| Formula | Space group | Case | Method | Result |
|---|---|---|---|---|
| Ni3PtSi2 | P-6m2, hexagonal | external pressure of 3 GPa | HSE12 | calculated band gap 0.0 eV |
| SnMn2V | P4/mmm, tetragonal | - | SevenNet-0 (machine-learned potential) | elastic constant C44 82.01 GPa; Poisson's ratio (Hill average) 0.300; longitudinal speed of sound in a polycrystal 4.856 km/s; transverse speed of sound in a polycrystal 2.594 km/s; elastic Debye temperature 355.5 K |
| PbPd5As | P4/mmm, tetragonal | -0.8% equibiaxial strain in (001) | OFR2 | reflectance at 589 nm 63.22 %; refractive index at 589 nm 2.736; extinction coefficient at 589 nm 3.975; refractive index at 193 nm 1.530; extinction coefficient at 193 nm 1.808 |
| pyrite-type PtSb2 | Pa-3 | - | r2SCAN meta-GGA | density of states within about 0.4 eV of the Fermi level 0.140 states/eV per atom |